reaction MoCpN(CO)* → MoCp(CO)* + N* on Mo(110); r2SCAN+rVV10//rev-vdW-DF2 (remark: this method puts whole depositions too far uphill; close to its periodic image, so may depend on the cell's size); ΔE of reaction with adsorbates at infinite separation 0.48 eV
amorphous SiO2 with 4.1 OH per nm², reaction Ru(PhEt)(Et-chd) → Ru(PhEt)* + Et-chd (Ru(PhEt)(Et-chd) = (1-ethyl-1,4-cyclohexadiene)(ethylbenzene)ruthenium) at a full inhibitor layer of acetic acid (bound by AcOH + OH* → C2H3O2* + H2O; 3.4 per nm²), 1.45 nm² cell; optB88-vdW//r2SCAN+rVV10 (remark: not checked against measurements; one patch of a glass that a learned potential made; the slab has a lower form); energy of the separated products relative to the separated reactants 1.97 eV
Ti(C5H5)Cl3(ad) + AlH2(ad) → Ti(C5H5)Cl2(ad) + AlH2Cl(ad) on Al3Ti(110) (Al-terminated); optB88-vdW//rev-vdW-DF2 (remark: this method puts whole depositions too far uphill); ΔE of reaction with adsorbates at infinite separation -1.06 eV
splitting of RuCl(CO)* into co-products RuCl* and CO* on the (0001) face of ruthenium; optB88-vdW//rev-vdW-DF2 (remark: this method puts whole depositions too far uphill); ΔE of reaction with adsorbates at infinite separation 0.03 eV